the gas-phase dissociation ZnMe(tBu) → Zn(tBu) + CH3 was studied in PBE0-D3(BJ)//ωB97X-D3(BJ) (remark: not checked against measurements), where its energy required to break the bond at T = 0 K equals 2.84 eV.